Relaxed structures from a DFT study of W substituting for Al at the coincidence interface of Al3Sc(111) with O-terminated α-quartz SiO2(0001)

They can include metastable forms and reference structures, such as a clean host or a free molecule. Learned potentials proposed many of the starting structures, and made any amorphous part.

A periodic cell (Al59O48Sc20Si20W), relaxed in r2SCAN with the first 24 atoms held:
148
Lattice="8.6688 5.0049 0 -8.6688 5.0049 0 -0.9895 0.6145 26.0755" pbc="T T T"
Si -1.861 3.516 21.544
Si -6.321 6.066 21.567
Si 2.376 6.011 21.687
Si -1.43 8.113 21.749
O 2.099 2.583 21.96
O -2.145 4.993 22.058
O 1.904 7.372 22.425
O -1.345 9.436 22.685
O -1.459 2.54 22.798
O 2.559 5.065 23.048
O -6.461 5.19 22.994
O -0.917 7.055 22.97
Al 2.22 3.282 23.623
Al -2.137 5.674 23.707
Al 2.312 8.431 23.849
Sc 6.624 5.895 24.072
Al -0.446 3.307 24.202
Sc 0.767 5.935 24.161
Al -0.732 8.459 24.285
Al -3.807 3.241 24.42
Al 3.835 5.717 24.376
Sc -4.898 5.806 24.434
Al -7.719 5.936 24.428
Al -3.647 8.241 24.405
Sc -1.079 3.598 0.401
Al 3.318 6.033 0.43
Sc 1.815 8.492 0.443
Al 0.341 1.07 0.511
Al 1.836 3.597 0.504
Al 0.365 6.047 0.501
Al -1.115 8.576 0.481
Al -3.964 3.55 0.644
Sc 4.671 3.505 0.649
Al -5.416 6.016 0.587
Al 6.176 6.028 0.578
Al -2.535 6.075 0.622
Al -1.074 1.888 2.866
Sc 1.809 1.882 2.886
Al -5.432 4.365 2.909
Al -2.508 4.359 2.91
Al 0.353 4.377 2.871
Al 3.229 4.385 2.905
Al 6.136 4.379 2.938
Al -3.969 6.864 2.941
Sc -1.072 6.896 2.888
Al 1.806 6.871 2.873
Sc 4.687 6.859 2.922
Al 0.361 9.393 2.872
Al -6.87 5.217 5.247
Sc 7.574 5.227 5.247
Al 0.362 7.716 5.24
Al -2.514 2.721 5.264
Al 0.357 2.724 5.259
Al 3.247 2.716 5.267
Sc -3.966 5.2 5.271
Al -1.076 5.221 5.261
Sc 1.81 5.225 5.271
Al 4.685 5.21 5.29
Al -2.535 7.712 5.266
Al 3.263 7.7 5.288
Al 0.312 1.017 7.626
Sc -1.081 3.552 7.635
Al 1.787 3.559 7.619
Al -5.422 6.021 7.612
Al -2.55 6.021 7.624
Al 6.095 6.053 7.633
Sc 1.799 8.549 7.577
Al -1.103 8.558 7.562
Al -3.968 3.546 7.651
Sc 4.655 3.531 7.655
Al 0.417 6.056 7.71
Al 3.166 6.043 7.805
Sc 1.799 1.911 9.892
Al 6.237 4.425 9.888
Sc -1.124 6.879 9.914
Al -1.069 1.87 10.015
Al -5.518 4.298 9.951
Al 0.452 4.511 10.032
Al -4.002 6.833 10.012
Al 0.377 9.299 9.954
Al -2.477 4.324 10.123
Sc 4.697 6.902 10.061
Al 3.151 4.497 10.203
W 1.744 6.901 10.19
Al -7.013 5.368 12.081
Al -2.475 7.549 12.197
Al 5.239 4.935 12.257
Al 2.266 2.984 12.439
Sc -4.169 4.876 12.433
Al 0.095 6.724 12.427
Al 2.484 7.882 12.463
Sc -0.85 1.949 12.852
O 0.693 3.325 13.293
O -8.464 5.287 13.36
O -3.345 6.489 13.419
O -4.663 3.04 13.487
O 5.856 6.192 13.527
O -0.419 5.635 13.727
O 1.12 7.879 13.759
O 3.24 3.094 13.911
Si 0.18 4.367 14.441
Si 4.701 6.925 14.445
Si -4.332 7.141 14.545
Si 0.418 9.143 14.518
O 3.624 5.827 14.949
O -0.968 3.341 15.071
O -0.984 8.632 15.118
O -5.006 5.789 15.162
O 1.251 4.76 15.575
O -3.341 2.646 15.74
O -7.419 4.867 15.704
O -3.453 7.869 15.674
Si 2.592 5.446 16.153
Si -6.059 5.475 16.344
Si -2.054 8.344 16.293
Si -1.965 3.202 16.368
O 2.238 6.839 16.909
O -2.159 4.659 17.006
O 6.324 4.729 17.055
O 3.215 4.381 17.2
O -6.281 6.828 17.202
O -5.438 4.317 17.267
O -1.499 7.212 17.303
O -1.408 2.146 17.459
Si 2.805 7.933 17.958
Si 2.81 3.103 18.118
Si 7.017 5.693 18.145
Si -1.68 5.796 18.061
O 4.137 7.351 18.642
O -0.245 10.033 18.559
O -0.251 5.374 18.667
O 1.53 3.481 19.015
O -4.6 7.771 19.077
O 1.674 8.244 19.061
O -2.796 5.893 19.22
O 6.05 5.791 19.445
Si 0.581 9.24 19.701
Si 0.456 4.412 19.763
Si 4.855 6.761 19.954
Si -3.772 6.824 20.112
O -0.652 3.475 20.455
O -0.395 8.259 20.531
O -7.39 5.385 20.579
O -3.197 2.928 20.843
O 1.165 5.39 20.842
O 3.743 5.982 20.84
O -4.825 5.901 20.935
O -2.872 7.739 21.119

A periodic cell (Al59O48Sc20Si20W), relaxed in r2SCAN with the first 24 atoms held:
148
Lattice="8.6688 5.0049 0 -8.6688 5.0049 0 -0.9895 0.6145 26.0755" pbc="T T T"
Si -1.861 3.516 21.544
Si -6.321 6.066 21.567
Si 2.376 6.011 21.687
Si -1.43 8.113 21.749
O 2.099 2.583 21.96
O -2.145 4.993 22.058
O 1.904 7.372 22.425
O -1.345 9.436 22.685
O -1.459 2.54 22.798
O 2.559 5.065 23.048
O -6.461 5.19 22.994
O -0.917 7.055 22.97
Al 2.22 3.282 23.623
Al -2.137 5.674 23.707
Al 2.312 8.431 23.849
Sc 6.624 5.895 24.072
Al -0.446 3.307 24.202
Sc 0.767 5.935 24.161
Al -0.732 8.459 24.285
Al -3.807 3.241 24.42
Al 3.835 5.717 24.376
Sc -4.898 5.806 24.434
Al -7.719 5.936 24.428
Al -3.647 8.241 24.405
Sc -1.089 3.61 0.393
Al 3.308 6.042 0.428
Sc 1.803 8.497 0.447
Al 0.334 1.077 0.514
Al 1.825 3.604 0.506
Al 0.35 6.054 0.498
Al -1.124 8.584 0.482
Al -3.977 3.555 0.641
Al -5.427 6.023 0.591
Al 6.168 6.036 0.58
Al -2.552 6.082 0.627
Sc 4.661 3.514 0.652
Al -1.093 1.904 2.864
Sc 1.794 1.891 2.9
Al -5.452 4.376 2.91
Al -2.535 4.37 2.905
Al 0.332 4.39 2.863
Al 3.212 4.395 2.907
Al 6.121 4.394 2.934
Al -3.987 6.874 2.947
Sc -1.095 6.911 2.887
Al 1.786 6.886 2.879
Sc 4.665 6.873 2.916
Al 0.344 9.407 2.876
Al 0.33 2.737 5.241
Al -1.116 5.234 5.244
Sc 7.552 5.252 5.246
Al 0.341 7.745 5.239
Al -2.56 2.735 5.253
Al 3.22 2.72 5.285
Al -6.891 5.23 5.272
Sc -4.006 5.21 5.287
Sc 1.777 5.233 5.264
Al 4.664 5.221 5.284
Al -2.565 7.729 5.276
Al 3.228 7.721 5.292
Al 0.289 1.056 7.607
Sc -1.124 3.58 7.576
Al 1.767 3.58 7.616
Al -2.593 6.05 7.622
Al 0.325 6.058 7.625
Al 6.079 6.083 7.626
Sc 1.761 8.546 7.625
Al -1.125 8.57 7.572
Sc 4.641 3.553 7.678
Al -5.448 5.992 7.719
Al 3.214 6.051 7.662
Al -4.06 3.6 7.769
Al -1.12 1.898 9.949
Sc 1.735 1.997 9.912
Al 6.249 4.459 9.917
Sc -1.155 6.885 9.896
Al 0.327 9.411 9.925
Al -2.564 4.339 10.018
Al 0.288 4.423 10.04
Al -4.043 6.661 9.986
Sc 4.639 6.896 10.044
Al 1.718 6.871 10.093
W -5.561 4.353 10.229
Al 3.179 4.432 10.213
Al -7.035 5.484 12.031
Al -2.586 7.667 12.099
Al 5.154 5.061 12.245
Sc -3.925 4.738 12.447
Al 2.633 7.885 12.357
Al 2.205 3.09 12.463
Al -0.074 6.784 12.505
Sc -0.824 2.001 12.767
O 0.625 3.458 13.28
O -3.404 6.553 13.312
O -8.371 5.334 13.355
O -4.684 3.065 13.597
O 5.887 6.243 13.552
O 1.154 7.916 13.565
O -0.494 5.732 13.855
O 3.143 3.04 13.96
Si 0.135 4.43 14.493
Si 4.725 6.924 14.494
Si -4.333 7.152 14.507
Si 0.491 9.144 14.459
O 3.662 5.797 14.97
O -0.964 3.375 15.134
O -0.89 8.608 15.079
O -4.905 5.78 15.187
O -7.297 4.793 15.645
O 1.256 4.796 15.584
O -3.4 7.921 15.568
O -3.33 2.623 15.805
Si 2.612 5.445 16.164
Si -2.006 8.348 16.23
Si -5.987 5.457 16.339
Si -1.959 3.199 16.421
O 2.267 6.851 16.902
O 6.385 4.734 16.999
O -2.185 4.65 17.058
O 3.221 4.368 17.205
O -6.266 6.813 17.183
O -5.395 4.322 17.306
O -1.502 7.202 17.252
O -1.381 2.144 17.501
Si 2.829 7.929 17.97
Si 2.799 3.09 18.113
Si 7.035 5.672 18.139
Si -1.68 5.814 18.064
O 4.151 7.325 18.647
O -0.23 10.006 18.554
O -0.247 5.398 18.666
O 1.504 3.471 18.986
O -4.623 7.771 19.09
O 1.692 8.23 19.069
O -2.783 5.936 19.229
O 6.048 5.744 19.428
Si 0.594 9.225 19.705
Si 0.453 4.417 19.752
Si 4.869 6.73 19.955
Si -3.778 6.838 20.123
O -0.653 3.487 20.453
O -0.392 8.25 20.532
O -7.385 5.378 20.577
O -3.179 2.904 20.832
O 1.177 5.387 20.829
O 3.751 5.971 20.85
O -4.821 5.901 20.942
O -2.881 7.756 21.128

A periodic cell (Al59O48Sc20Si20W), relaxed in r2SCAN with the first 24 atoms held:
148
Lattice="8.6688 5.0049 0 -8.6688 5.0049 0 -0.9895 0.6145 26.0755" pbc="T T T"
Si -1.861 3.516 21.544
Si -6.321 6.066 21.567
Si 2.376 6.011 21.687
Si -1.43 8.113 21.749
O 2.099 2.583 21.96
O -2.145 4.993 22.058
O 1.904 7.372 22.425
O -1.345 9.436 22.685
O -1.459 2.54 22.798
O 2.559 5.065 23.048
O -6.461 5.19 22.994
O -0.917 7.055 22.97
Al 2.22 3.282 23.623
Al -2.137 5.674 23.707
Al 2.312 8.431 23.849
Sc 6.624 5.895 24.072
Al -0.446 3.307 24.202
Sc 0.767 5.935 24.161
Al -0.732 8.459 24.285
Al -3.807 3.241 24.42
Al 3.835 5.717 24.376
Sc -4.898 5.806 24.434
Al -7.719 5.936 24.428
Al -3.647 8.241 24.405
Sc -1.089 3.595 0.394
Al 3.306 6.027 0.428
Sc 1.804 8.484 0.443
Al 0.331 1.06 0.512
Al 1.824 3.59 0.502
Al 0.351 6.041 0.502
Al -1.123 8.57 0.482
Al -3.978 3.539 0.635
Al -5.424 6.008 0.589
Al 6.166 6.021 0.576
Al -2.55 6.069 0.623
Sc 4.66 3.501 0.651
Al -1.095 1.874 2.867
Sc 1.789 1.869 2.89
Al -5.454 4.348 2.899
Al -2.535 4.342 2.901
Al 0.329 4.367 2.86
Al 3.204 4.378 2.899
Al 6.126 4.372 2.933
Sc 4.666 6.845 2.912
Al -3.989 6.851 2.943
Sc -1.099 6.89 2.891
Al 1.781 6.869 2.874
Al 0.344 9.381 2.869
Al 0.321 2.695 5.247
Al -6.9 5.18 5.245
Al -1.112 5.188 5.242
Al 0.332 7.704 5.247
Al -2.557 2.68 5.26
Al 3.217 2.69 5.267
Sc -4.001 5.17 5.259
Sc 1.765 5.203 5.253
Al 4.664 5.2 5.285
Sc 7.555 5.198 5.252
Al -2.546 7.69 5.29
Al 3.216 7.688 5.267
Al 0.293 1.002 7.601
Al -4.013 3.506 7.634
Sc -1.125 3.526 7.602
Sc 4.623 3.502 7.632
Al 1.75 3.559 7.643
Al -5.462 5.999 7.597
Al -2.597 5.983 7.615
Al 0.305 6.033 7.6
Al 3.189 6.018 7.642
Sc 1.758 8.508 7.632
Al 6.077 5.969 7.699
Al -1.171 8.586 7.709
Al -1.201 1.708 9.883
Sc 1.727 1.856 9.878
Al -3.994 6.827 9.947
Sc -1.092 6.783 9.928
Al -5.498 4.354 9.957
Sc 4.583 6.905 10.008
Al 0.163 9.375 10.009
Al 0.308 4.321 10.084
Al 3.255 4.318 10.125
W 6.031 4.325 10.065
Al -2.5 4.279 10.156
Al 1.719 6.757 10.161
Al -7.003 5.328 12.08
Al -2.428 7.656 12.058
Al 5.269 5.247 12.21
Al 2.234 2.964 12.389
Sc -4.156 4.921 12.448
Al 2.581 7.884 12.442
Al -0.019 6.676 12.557
Sc -0.781 1.903 12.693
O 0.706 3.264 13.337
O -3.332 6.658 13.299
O -8.433 5.257 13.366
O -4.652 3.116 13.587
O 5.9 6.257 13.595
O 1.132 7.81 13.695
O 3.33 3.255 13.764
O -0.433 5.557 13.831
Si 0.221 4.292 14.513
Si 4.741 6.988 14.508
Si -4.311 7.262 14.458
Si 0.473 9.104 14.491
O 3.692 5.856 14.995
O -4.996 5.91 15.079
O -0.919 8.581 15.109
O -0.87 3.293 15.221
O 1.343 4.739 15.574
O -3.424 7.961 15.599
O -7.329 4.815 15.657
O -3.305 2.688 15.808
Si 2.646 5.466 16.177
Si -6.001 5.505 16.289
Si -2.029 8.384 16.269
Si -1.932 3.228 16.45
O 2.262 6.869 16.904
O -2.153 4.71 17.018
O 6.377 4.797 16.989
O -5.366 4.351 17.216
O 3.259 4.406 17.238
O -6.257 6.847 17.165
O -1.543 7.264 17.326
O -1.424 2.201 17.589
Si 2.838 7.982 17.933
Si 2.811 3.112 18.115
Si -1.682 5.837 18.078
Si 7.009 5.706 18.164
O 4.15 7.386 18.643
O -0.261 10.036 18.573
O -0.248 5.417 18.674
O 1.509 3.49 18.981
O 1.696 8.304 19.021
O -4.621 7.761 19.093
O -2.793 5.905 19.241
O 6.005 5.74 19.438
Si 0.583 9.247 19.702
Si 0.451 4.424 19.754
Si 4.849 6.758 19.948
Si -3.778 6.827 20.127
O -0.654 3.489 20.449
O -0.381 8.252 20.534
O -7.396 5.394 20.582
O -3.185 2.911 20.839
O 1.169 5.386 20.839
O 3.732 5.987 20.829
O -4.822 5.894 20.947
O -2.876 7.751 21.123

A periodic cell (Al59O48Sc20Si20W), relaxed in r2SCAN with the first 24 atoms held:
148
Lattice="8.6688 5.0049 0 -8.6688 5.0049 0 -0.9895 0.6145 26.0755" pbc="T T T"
Si -1.861 3.516 21.544
Si -6.321 6.066 21.567
Si 2.376 6.011 21.687
Si -1.43 8.113 21.749
O 2.099 2.583 21.96
O -2.145 4.993 22.058
O 1.904 7.372 22.425
O -1.345 9.436 22.685
O -1.459 2.54 22.798
O 2.559 5.065 23.048
O -6.461 5.19 22.994
O -0.917 7.055 22.97
Al 2.22 3.282 23.623
Al -2.137 5.674 23.707
Al 2.312 8.431 23.849
Sc 6.624 5.895 24.072
Al -0.446 3.307 24.202
Sc 0.767 5.935 24.161
Al -0.732 8.459 24.285
Al -3.807 3.241 24.42
Al 3.835 5.717 24.376
Sc -4.898 5.806 24.434
Al -7.719 5.936 24.428
Al -3.647 8.241 24.405
Sc -1.074 3.615 0.398
Al 3.323 6.047 0.433
Sc 1.82 8.505 0.448
Al 0.35 1.086 0.518
Al 1.843 3.612 0.507
Al 0.372 6.061 0.506
Al -1.107 8.589 0.484
Al -3.96 3.563 0.648
Al -5.411 6.032 0.587
Al 6.184 6.043 0.583
Al -2.532 6.091 0.625
Sc 4.683 3.523 0.663
Al -1.058 1.917 2.876
Sc 1.825 1.913 2.899
Al -5.423 4.387 2.915
Al -2.5 4.383 2.913
Al 0.363 4.406 2.876
Al 3.239 4.416 2.911
Al 6.157 4.41 2.946
Sc -1.065 6.923 2.891
Al 1.815 6.899 2.883
Sc 4.699 6.885 2.931
Al 0.378 9.42 2.878
Al -3.958 6.884 2.953
Al 0.385 7.754 5.247
Al 3.256 2.746 5.286
Al -2.495 2.75 5.273
Al 0.378 2.759 5.268
Al -6.852 5.24 5.25
Sc -3.957 5.22 5.28
Al -1.062 5.247 5.273
Sc 1.826 5.258 5.284
Al 4.712 5.257 5.308
Sc 7.609 5.263 5.256
Al -2.508 7.74 5.285
Al 3.268 7.735 5.29
Al 0.355 1.083 7.621
Sc 4.711 3.574 7.634
Al -5.401 6.057 7.595
Al 0.369 6.085 7.637
Al 6.159 6.094 7.644
Al -1.073 8.597 7.611
Sc 1.805 8.57 7.615
Al -3.964 3.564 7.67
Sc -1.063 3.606 7.65
Al 1.855 3.667 7.734
Al -2.553 6.057 7.656
Al 3.245 6.03 7.812
Sc 1.827 1.928 9.906
Al -5.441 4.413 9.944
Sc -1.069 6.898 9.928
Al -1.058 1.882 9.988
Al 6.175 4.444 9.952
Al -4.017 6.96 9.983
Al 0.361 9.4 9.985
Al 0.522 4.47 10.078
Al 1.826 6.765 10.141
Sc 4.718 6.977 10.088
Al -2.399 4.36 10.234
W 3.314 4.424 10.218
Al -7.08 5.487 12.129
Al -2.562 7.683 12.143
Al 4.892 4.918 12.271
Al 2.321 3.207 12.423
Al 2.377 8.034 12.401
Sc -4.257 4.914 12.463
Al -0.124 6.728 12.565
Sc -0.959 1.969 12.84
O 0.649 3.359 13.247
O -3.422 6.575 13.344
O -8.531 5.349 13.412
O 5.693 6.216 13.438
O -4.812 3.068 13.495
O 1.002 7.866 13.68
O -0.526 5.618 13.852
O 3.176 3.127 14.001
Si 4.592 6.946 14.413
Si 0.135 4.319 14.46
Si -4.372 7.154 14.542
Si 0.366 9.153 14.502
O 3.542 5.833 14.945
O -0.994 3.254 15.059
O -5.005 5.754 15.114
O -1.013 8.625 15.132
O 1.199 4.716 15.601
O -3.394 2.644 15.696
O -7.398 4.795 15.677
O -3.461 7.807 15.692
Si 2.545 5.409 16.162
Si -2.011 3.157 16.347
Si -6.045 5.427 16.311
Si -2.071 8.3 16.308
O 2.201 6.793 16.943
O -2.166 4.618 16.99
O 6.291 4.667 17.094
O -5.421 4.266 17.229
O 3.199 4.338 17.183
O -6.269 6.775 17.182
O -1.489 7.165 17.298
O -1.47 2.098 17.441
Si 2.8 7.904 17.956
Si 2.809 3.056 18.102
Si -1.679 5.748 18.052
Si 6.992 5.655 18.154
O 4.133 7.322 18.64
O -0.253 10.024 18.556
O -0.248 5.326 18.651
O 1.533 3.433 19.009
O -4.593 7.734 19.055
O 1.685 8.258 19.061
O -2.791 5.857 19.217
O 6.046 5.769 19.467
Si 0.582 9.242 19.701
Si 0.47 4.382 19.757
Si 4.857 6.754 19.959
Si -3.763 6.8 20.103
O -0.641 3.465 20.467
O -0.386 8.26 20.537
O -7.394 5.392 20.577
O -3.192 2.934 20.828
O 1.185 5.38 20.818
O -4.824 5.894 20.936
O 3.752 5.985 20.859
O -2.863 7.726 21.102

A periodic cell (Al59O48Sc20Si20W), relaxed in r2SCAN with the first 24 atoms held:
148
Lattice="8.6688 5.0049 0 -8.6688 5.0049 0 -0.9895 0.6145 26.0755" pbc="T T T"
Si -1.861 3.516 21.544
Si -6.321 6.066 21.567
Si 2.376 6.011 21.687
Si -1.43 8.113 21.749
O 2.099 2.583 21.96
O -2.145 4.993 22.058
O 1.904 7.372 22.425
O -1.345 9.436 22.685
O -1.459 2.54 22.798
O 2.559 5.065 23.048
O -6.461 5.19 22.994
O -0.917 7.055 22.97
Al 2.22 3.282 23.623
Al -2.137 5.674 23.707
Al 2.312 8.431 23.849
Sc 6.624 5.895 24.072
Al -0.446 3.307 24.202
Sc 0.767 5.935 24.161
Al -0.732 8.459 24.285
Al -3.807 3.241 24.42
Al 3.835 5.717 24.376
Sc -4.898 5.806 24.434
Al -7.719 5.936 24.428
Al -3.647 8.241 24.405
Sc -1.093 3.577 0.404
Al 3.309 6.009 0.428
Sc 1.8 8.464 0.442
Al 0.328 1.045 0.512
Al 1.82 3.572 0.506
Al 0.346 6.02 0.498
Al -1.128 8.554 0.481
Al -3.981 3.524 0.635
Sc 4.656 3.481 0.642
Al -5.429 5.989 0.592
Al 6.165 6.005 0.575
Al -2.55 6.052 0.621
Al -1.097 1.843 2.873
Sc 1.779 1.836 2.892
Al -5.465 4.317 2.905
Al -2.54 4.314 2.907
Al 0.331 4.333 2.872
Al 3.209 4.34 2.899
Al 6.123 4.338 2.928
Al -3.996 6.82 2.932
Sc -1.1 6.849 2.88
Al 1.781 6.829 2.872
Sc 4.668 6.818 2.91
Al 0.339 9.346 2.871
Al 3.207 2.648 5.247
Al 0.339 7.652 5.236
Al -2.555 2.649 5.272
Al 0.328 2.649 5.274
Al -6.911 5.145 5.253
Sc -4.019 5.137 5.258
Al -1.112 5.146 5.264
Sc 1.782 5.155 5.256
Al 4.671 5.156 5.269
Sc 7.555 5.16 5.251
Al -2.558 7.643 5.254
Al 3.215 7.646 5.273
Al -1.123 8.429 7.549
Sc 4.627 3.444 7.595
Al -4.036 3.481 7.632
Al 1.761 3.516 7.625
Al -2.605 5.926 7.623
Al 0.312 5.941 7.617
Al -5.495 5.951 7.568
Al 3.221 5.957 7.639
Sc 1.747 8.433 7.644
Al 0.223 0.943 7.716
Sc -1.133 3.465 7.66
Al 6.128 5.995 7.688
Al 6.195 4.331 9.749
Sc 1.807 1.859 9.881
Al -5.505 4.306 9.944
Al -3.987 6.725 9.936
Sc -1.129 6.756 9.898
Sc 4.62 6.838 9.989
Al 0.209 9.349 9.957
Al 0.258 4.207 10.138
W -1.146 1.723 10.178
Al -2.455 4.155 10.208
Al 3.275 4.312 10.153
Al 1.712 6.675 10.242
Al 5.956 5.311 12.095
Al -7.213 5.435 12.089
Al -2.548 7.725 12.087
Al 2.285 3.041 12.437
Sc -4.285 4.992 12.397
Al 2.43 7.999 12.428
Al -0.099 6.822 12.569
Sc -0.807 2.183 12.949
O 0.767 3.545 13.298
O -3.38 6.63 13.315
O -4.713 3.058 13.443
O -8.448 5.449 13.511
O 5.977 6.354 13.635
O 1.048 7.955 13.713
O 3.279 3.206 13.887
O -0.489 5.741 13.895
Si 4.719 7.011 14.439
Si 0.223 4.479 14.517
Si -4.319 7.224 14.51
Si 0.423 9.224 14.568
O 3.697 5.881 14.983
O -0.885 3.39 15.121
O -5 5.847 15.092
O -0.962 8.687 15.17
O 1.307 4.859 15.63
O -3.355 2.818 15.707
O -3.428 7.882 15.67
O -7.34 4.83 15.76
Si 2.661 5.533 16.187
Si -5.995 5.531 16.333
Si -2.054 8.39 16.317
Si -1.958 3.274 16.366
O 2.302 6.949 16.892
O -2.123 4.735 16.998
O 6.291 4.776 17.062
O -6.233 6.913 17.144
O -5.35 4.427 17.308
O 3.254 4.469 17.255
O -1.498 7.282 17.352
O -1.452 2.192 17.458
Si 2.845 8.033 17.961
Si 2.826 3.159 18.117
Si 6.993 5.738 18.147
Si -1.668 5.849 18.081
O -0.267 10.08 18.56
O -0.244 5.42 18.69
O 4.15 7.418 18.663
O 1.519 3.501 18.991
O 1.677 8.319 19.031
O -4.607 7.794 19.094
O -2.8 5.911 19.226
O 6.039 5.819 19.454
Si 0.563 9.275 19.693
Si 0.45 4.423 19.762
Si 4.845 6.786 19.964
Si -3.779 6.836 20.117
O -0.664 3.479 20.438
O -0.401 8.275 20.521
O -7.411 5.407 20.588
O 3.729 5.987 20.823
O -3.213 2.935 20.876
O 1.159 5.38 20.858
O -4.83 5.899 20.929
O -2.877 7.743 21.128

A periodic cell (Al59O48Sc20Si20W), relaxed in r2SCAN with the first 24 atoms held:
148
Lattice="8.6688 5.0049 0 -8.6688 5.0049 0 -0.9895 0.6145 26.0755" pbc="T T T"
Si -1.861 3.516 21.544
Si -6.321 6.066 21.567
Si 2.376 6.011 21.687
Si -1.43 8.113 21.749
O 2.099 2.583 21.96
O -2.145 4.993 22.058
O 1.904 7.372 22.425
O -1.345 9.436 22.685
O -1.459 2.54 22.798
O 2.559 5.065 23.048
O -6.461 5.19 22.994
O -0.917 7.055 22.97
Al 2.22 3.282 23.623
Al -2.137 5.674 23.707
Al 2.312 8.431 23.849
Sc 6.624 5.895 24.072
Al -0.446 3.307 24.202
Sc 0.767 5.935 24.161
Al -0.732 8.459 24.285
Al -3.807 3.241 24.42
Al 3.835 5.717 24.376
Sc -4.898 5.806 24.434
Al -7.719 5.936 24.428
Al -3.647 8.241 24.405
Sc -1.09 3.592 0.394
Al 3.307 6.024 0.427
Sc 1.803 8.481 0.441
Al 0.332 1.06 0.51
Al 1.823 3.591 0.502
Al 0.348 6.038 0.499
Al -1.124 8.568 0.48
Al -3.978 3.539 0.633
Al -5.425 6.005 0.586
Al 6.167 6.02 0.573
Al -2.549 6.067 0.621
Sc 4.66 3.499 0.651
Al -1.093 1.875 2.861
Sc 1.792 1.866 2.884
Al -5.454 4.347 2.898
Al -2.532 4.342 2.898
Al 0.33 4.364 2.865
Al 3.207 4.374 2.901
Al 6.126 4.368 2.932
Al -3.99 6.848 2.938
Sc 4.667 6.846 2.904
Sc -1.098 6.881 2.885
Al 1.785 6.859 2.871
Al 0.345 9.377 2.869
Al 0.322 2.701 5.239
Sc 7.566 5.204 5.241
Al 0.343 7.7 5.228
Al -2.55 2.691 5.254
Al 3.209 2.68 5.261
Al -6.89 5.195 5.251
Sc -4.003 5.173 5.255
Al -1.117 5.196 5.26
Sc 1.773 5.199 5.266
Al 4.669 5.202 5.269
Al -2.549 7.68 5.269
Al 3.226 7.685 5.266
Al 0.308 0.992 7.594
Al -4.017 3.499 7.628
Sc -1.124 3.516 7.615
Sc 4.636 3.523 7.606
Al 1.75 3.565 7.622
Al 0.293 6.019 7.612
Al 6.09 6.02 7.638
Al -1.115 8.53 7.566
Sc 1.764 8.492 7.6
Al -5.412 6.011 7.66
Al -2.662 5.998 7.703
Al 3.205 6.018 7.687
Sc 1.709 1.911 9.878
Al 6.125 4.307 9.88
Al -5.419 4.451 9.893
Sc -1.124 6.854 9.927
Al 0.3 9.364 9.948
Al -1.18 1.849 10.024
Al -2.634 4.433 10.028
W -4.055 6.891 9.969
Sc 4.628 6.903 10.036
Al 0.303 4.386 10.095
Al 3.289 4.319 10.19
Al 1.735 6.798 10.18
Al -7.103 5.397 12.074
Al -2.644 7.595 12.115
Al 5.333 5.068 12.28
Al 2.361 2.937 12.433
Sc -4.2 5.06 12.379
Al 2.494 8.01 12.425
Al -0.1 6.819 12.569
Sc -0.791 2.05 12.874
O 0.796 3.371 13.317
O -8.504 5.34 13.412
O -4.708 3.093 13.491
O 5.918 6.334 13.55
O -3.246 6.513 13.501
O 1.075 7.909 13.691
O -0.403 5.638 13.817
O 3.337 3.12 13.899
Si 4.72 7.023 14.445
Si 0.262 4.377 14.483
Si 0.408 9.171 14.526
Si -4.27 7.16 14.587
O 3.708 5.872 14.986
O -0.876 3.331 15.105
O -0.96 8.604 15.149
O -4.998 5.816 15.162
O 1.336 4.786 15.6
O -3.322 2.773 15.726
O -7.385 4.85 15.703
O -3.442 7.873 15.762
Si 2.665 5.492 16.177
Si -6.047 5.509 16.345
Si -2.034 8.377 16.334
Si -1.929 3.263 16.367
O 2.276 6.895 16.896
O -2.095 4.74 16.97
O 6.352 4.798 17.028
O -6.284 6.883 17.172
O -5.426 4.383 17.309
O 3.259 4.435 17.252
O -1.474 7.288 17.389
O -1.423 2.212 17.49
Si 2.815 7.982 17.966
Si 2.823 3.132 18.121
Si 7.02 5.744 18.148
Si -1.655 5.837 18.08
O -0.246 10.076 18.566
O -0.234 5.398 18.687
O 4.14 7.394 18.656
O 1.539 3.494 19.018
O -4.597 7.76 19.079
O 1.66 8.264 19.051
O -2.791 5.883 19.225
O 6.041 5.805 19.441
Si 0.57 9.258 19.697
Si 0.458 4.414 19.77
Si 4.849 6.774 19.956
Si -3.769 6.815 20.114
O -0.657 3.474 20.448
O -0.404 8.272 20.525
O -7.396 5.391 20.585
O 3.733 5.983 20.828
O -3.204 2.927 20.861
O 1.156 5.383 20.863
O -4.825 5.895 20.937
O -2.872 7.733 21.122
